DFT results

When Zn2Sn2GeO8 [C2/m] is calculated with DFT (LDA), the hole mass (harmonic mean over directions) is 2.453 m_e.